1. LaFe2NiIn6 in Pmmn: DFT-PBE E_f -0.16 eV per atom